{"formula": "AgCu4Ni", "sg": "Cm, #8", "case": "(010) slab, 5.5-Å-thick slab", "xc": "MACE-MPA-0 (machine-learned potential)", "surface energy [J/m²]": 1.30}
{"formula": "anti-K2NiF4-type Bi2Ca4O", "xc": "PBEsol", "calculated smallest direct gap [eV]": 1.031}
{"formula": "PtTi2V", "sg": "Fm-3m, #225", "xc": "PBEsol", "density of states within about 0.4 eV of the Fermi level [states/eV per atom]": 0.933, "spin polarisation near the Fermi level [%]": -33.78, "largest spin moment on one atom [μB]": 0.790}
{"formula": "ordered Ge0.5Si0.5O2", "sg": "I41md, #109", "case": "(110) slab, 4.3-Å-thick slab", "xc": "LDA", "electron affinity [eV]": 5.85}
{"formula": "ordered ZnSe0.5Te0.5", "sg": "P3m1, #156", "case": "(11-20) slab, 8.3-Å-thick slab", "xc": "PBEsol", "mean distance to the nearest neighbour [Å]": 2.446, "distance between the film's outermost nuclei [Å]": 6.956, "shortest distance between two atoms [Å]": 2.370}
{"formula": "4H-CSi", "case": "(10-10) slab, H-passivated thin film, t = 10.7 Å", "xc": "r2SCAN", "electron affinity [eV]": 2.22}
{"formula": "AlBP2", "sg": "R3m, #160", "case": "(11-20) slab, 5.3-Å-thick slab", "xc": "revTPSS", "remark": "doubtful: it includes the strain energy of another functional's geometry", "surface energy [J/m²]": 0.64}
{"formula": "Cu2Sb2Sr", "sg": "P4/nmm, #129", "case": "(100) slab, 11.3-Å-thick slab", "xc": "r2SCAN", "mean distance to the nearest neighbour [Å]": 2.734, "distance between the film's outermost nuclei [Å]": 9.517, "shortest distance between two atoms [Å]": 2.547}
{"formula": "ordered SnAs0.75P0.25", "sg": "Pm-3m, #221", "case": "arsenic-site selenium, 1 out of 12", "xc": "PBE", "density of states within about 0.4 eV of the Fermi level [states/eV per atom]": 0.347}
{"formula": "ordered Zr0.5Ti0.5O2", "sg": "P2/c, #13", "xc": "PBEsol", "lattice constant a [Å]": 5.477, "lattice constant b [Å]": 5.494, "lattice constant c [Å]": 5.760, "density [g/cm³]": 4.400, "mean distance to the nearest neighbour [Å]": 1.947, "β of the conventional cell [°]": 117.8, "observed": "Zr0.5Ti0.5O2 (orthorhombic, Pbcn): density 5.15 g/cm³ (theoretical density from unit cell)"}
{"formula": "CoSbS", "sg": "P213", "case": "neutral S-on-Co antisite, 24-atom cell, from the pure elements", "xc": "LAK", "remark": "doubtful: it includes the strain energy of another functional's geometry", "formation energy [eV]": 2.38}
{"formula": "Pb4Pd", "sg": "Ccce, #68", "xc": "PET-MAD-S 1.6 (machine-learned potential)", "volume [Å³ per atom]": 28.0}